Simulation summary

[DFT (r2SCAN)] MgSc3Zr2N6 [C2/m]: width of the clear window above the lowest plasmon = 1.03 eV, width of the hyperbolic range of photon energy = 0.00 eV, chroma C* = 18, lightness L* = 50, redness a* = -3, yellowness b* = -18
[r²SCAN+rVV10] cubic Bi12 Br4 La1 Sr15 [Im-3m, No. 229]: width of the clear window above the lowest plasmon = 0.00 eV, width of the hyperbolic range of photon energy = 0.00 eV, chroma C* = 12, lightness L* = 47, redness a* = -1, yellowness b* = -12
[DFT (r2SCAN)] cubic Au1 B3 H3 Na3 [Im-3, No. 204]: width of the clear window above the lowest plasmon = 0.56 eV, width of the hyperbolic range of photon energy = 0.00 eV, chroma C* = 61, lightness L* = 59, redness a* = 12, yellowness b* = 59
[r²SCAN+rVV10] rhombohedral Ba2 Bi1 O6 Pb1 [R-3, No. 148]: width of the clear window above the lowest plasmon = 0.75 eV, width of the hyperbolic range of photon energy = 0.00 eV, chroma C* = 16, lightness L* = 36, redness a* = -12, yellowness b* = -11
[r²SCAN+rVV10] trigonal La1 O3 Sr2 [P-3m1, No. 164]: width of the clear window above the lowest plasmon = 0.41 eV, width of the hyperbolic range of photon energy = 0.83 eV, chroma C* = 47, lightness L* = 47, redness a* = 39, yellowness b* = 27
[DFT (r2SCAN)] ScTh4O4S5 [I4/mmm]: width of the clear window above the lowest plasmon = 1.85 eV, width of the hyperbolic range of photon energy = 0.30 eV, chroma C* = 5, lightness L* = 51, redness a* = -1, yellowness b* = -5
[r²SCAN+rVV10] monoclinic Hf3 S6 Y1 [C2/m, No. 12]: width of the clear window above the lowest plasmon = 0.00 eV, width of the hyperbolic range of photon energy = 0.79 eV, chroma C* = 17, lightness L* = 48, redness a* = 12, yellowness b* = -12
[DFT (r2SCAN)] rhombohedral ordered Ta0.5Nb0.5S2 [R3m, No. 160]: width of the clear window above the lowest plasmon = 0.67 eV, width of the hyperbolic range of photon energy = 0.56 eV, chroma C* = 11, lightness L* = 57, redness a* = 2, yellowness b* = -10
[DFT (r2SCAN)] orthorhombic SrNbO3: width of the clear window above the lowest plasmon = 2.72 eV, width of the hyperbolic range of photon energy = 0.00 eV, chroma C* = 88, lightness L* = 63, redness a* = 48, yellowness b* = 74
[DFT (r2SCAN)] YCuAsO [P4/nmm]: width of the clear window above the lowest plasmon = 0.42 eV, width of the hyperbolic range of photon energy = 0.66 eV, chroma C* = 11, lightness L* = 52, redness a* = -10, yellowness b* = -5
[DFT (r2SCAN)] tetragonal Mg1 N5 Ti4 [I4/m, No. 87]: width of the clear window above the lowest plasmon = 0.14 eV, width of the hyperbolic range of photon energy = 0.00 eV, chroma C* = 41, lightness L* = 62, redness a* = 32, yellowness b* = 26
[r²SCAN+rVV10] monoclinic Hf3 Nd1 S6 [C2/m, No. 12]: width of the clear window above the lowest plasmon = 0.00 eV, width of the hyperbolic range of photon energy = 0.78 eV, chroma C* = 16, lightness L* = 48, redness a* = 13, yellowness b* = -10
[r²SCAN+rVV10] orthorhombic Nd1 O3 Sr2 [Immm, No. 71]: width of the clear window above the lowest plasmon = 2.40 eV, width of the hyperbolic range of photon energy = 0.00 eV, chroma C* = 93, lightness L* = 70, redness a* = 11, yellowness b* = 92
[DFT (r2SCAN)] rhombohedral N7 O1 Sn6 [R3m, No. 160]: width of the clear window above the lowest plasmon = 0.63 eV, width of the hyperbolic range of photon energy = 0.00 eV, chroma C* = 10, lightness L* = 45, redness a* = 3, yellowness b* = -9
[DFT (r2SCAN)] orthorhombic Ca1 O6 Ta3 [Immm, No. 71]: width of the clear window above the lowest plasmon = 0.00 eV, width of the hyperbolic range of photon energy = 0.27 eV, chroma C* = 8, lightness L* = 50, redness a* = 2, yellowness b* = -7
[r²SCAN+rVV10] Sr3NdGe4O12 [P4/mmm]: width of the clear window above the lowest plasmon = 4.36 eV, width of the hyperbolic range of photon energy = 0.00 eV, chroma C* = 21, lightness L* = 17, redness a* = -4, yellowness b* = -21